1. B3N2P (No. 44), [100] axis strained uniaxially by +0.8%: r²SCAN energy relative to the unstrained cell 0.763 meV/atom, uniaxial stress, positive in tension 4.381 GPa
2. double perovskite LiSr2ReO6 (Fm-3m), +2% uniaxial strain along [111]: PET-MAD-S 1.6 (machine-learned potential) energy relative to the unstrained cell 2.642 meV/atom, uniaxial stress, positive in tension 3.523 GPa
3. rock-salt SrTe, (001) in-plane biaxial strain of +3%: SevenNet-0 (machine-learned potential) energy relative to the unstrained cell 12.31 meV/atom, mean in-plane stress, positive in tension 1.629 GPa
4. LaLuO3 (No. 156), (0001) in-plane biaxial strain of +0.5%: GGA-PBE energy relative to the unstrained cell 0.455 meV/atom, mean in-plane stress, positive in tension 1.155 GPa
5. vacancy-ordered double perovskite Rb2SnBr6 (No. 225), (001) in-plane biaxial strain of -1.5%: GGA-PBEsol energy relative to the unstrained cell 1.027 meV/atom, mean in-plane stress, positive in tension -0.318 GPa
6. chalcopyrite ZnGeAs2, [001] axis strained uniaxially by +1.5%: PET-OMat-S (machine-learned potential) energy relative to the unstrained cell 1.132 meV/atom, uniaxial stress, positive in tension 1.029 GPa
7. LaThW2B8 (No. 38), (001) in-plane biaxial strain of -1.5%: SevenNet-0 (machine-learned potential) energy relative to the unstrained cell 4.521 meV/atom, mean in-plane stress, positive in tension -4.381 GPa
8. Zn3SSeTe (No. 156), (0001) in-plane biaxial strain of -0.75%: Stillinger-Weber (force field) energy relative to the unstrained cell 1.595 meV/atom, mean in-plane stress, positive in tension -1.454 GPa
9. Ge8Si7C (Cm), -1.6% uniaxial strain along [001]: PET-OMat-S (machine-learned potential) energy relative to the unstrained cell 2.325 meV/atom, uniaxial stress, positive in tension -2.224 GPa
10. InAlPSb (No. 25), +3% shear deformation between [010] and [100]: MACE-MPA-0 (machine-learned potential) energy relative to the unstrained cell 1.282 meV/atom, shear stress 0.499 GPa
11. SiGe (P63mc), -4.5% biaxial strain in the (11-20) plane, other dimensions held: SCAN energy relative to the unstrained cell 64.92 meV/atom, mean in-plane stress, positive in tension -11.88 GPa
12. Y2Sc5N7 (R-3m), -0.75% biaxial strain in the (0001) plane: GGA-PBEsol energy relative to the unstrained cell 2.039 meV/atom, mean in-plane stress, positive in tension -3.431 GPa
13. CdZn4Te5 (No. 119), +1.5% (001) biaxial strain, out-of-plane dimension fixed: bond-order (force field) energy relative to the unstrained cell 4.004 meV/atom, mean in-plane stress, positive in tension 1.437 GPa
14. TaNb3AsP3 (No. 25), +1.5% strain along [100], no Poisson relaxation: MACE-MPA-0 (machine-learned potential) energy relative to the unstrained cell 3.858 meV/atom, uniaxial stress, positive in tension 5.018 GPa
15. MgZn2O3 (No. 156), (10-10) in-plane biaxial strain of +0.75%: rigid-ion Morse (force field) energy relative to the unstrained cell 0.598 meV/atom, mean in-plane stress, positive in tension 1.083 GPa
16. tetragonal PbTiO3 (No. 99), [001] axis strained uniaxially by +1.6%: SCAN (remark: doubtful: it relaxed to a cell whose proportions differ from the given one's by over 8%) energy relative to the unstrained cell -0.128 meV/atom, uniaxial stress, positive in tension 0.160 GPa
17. Sc5InAlN7 (No. 8), (001) in-plane biaxial strain of -1.6%: PET-OMat-S (machine-learned potential) energy relative to the unstrained cell 8.117 meV/atom, mean in-plane stress, positive in tension -7.307 GPa
18. Sc2InN3 (No. 12), +1.5% shear deformation between [010] and [100]: MACE-MPA-0 (machine-learned potential) energy relative to the unstrained cell 1.156 meV/atom, shear stress 2.066 GPa
19. AgSbSe2 (No. 123), [110] axis strained uniaxially by +0.75%: PET-OMat-S (machine-learned potential) energy relative to the unstrained cell 0.310 meV/atom, uniaxial stress, positive in tension 0.568 GPa
20. P2Se3, freestanding sheet, uniaxially strained in-plane by +2%, normal to a shortest lattice vector: PET-OMAD-S (machine-learned potential) energy relative to the unstrained cell 1.960 meV/atom, uniaxial stress, positive in tension 0.676 N/m
21. alpha-quartz SiO2 (P3121), -0.75% biaxial strain in the (0001) plane: non-SCC DFTB (tight binding) energy relative to the unstrained cell 0.332 meV/atom, mean in-plane stress, positive in tension -0.591 GPa
22. Zr2CN (R-3m), +1% biaxial strain in the (0001) plane, other dimensions held: PET-MAD-S 1.6 (machine-learned potential) energy relative to the unstrained cell 4.030 meV/atom, mean in-plane stress, positive in tension 5.026 GPa
23. Cu2ZnSnS4 (No. 82), (001) in-plane biaxial strain of +2%: PET-OMat-S (machine-learned potential) energy relative to the unstrained cell 3.728 meV/atom, mean in-plane stress, positive in tension 1.439 GPa
24. Ti2CoPtSi2 (No. 11), [100] axis strained uniaxially by +3.6%: SevenNet-0 (machine-learned potential) energy relative to the unstrained cell 5.525 meV/atom, uniaxial stress, positive in tension 3.367 GPa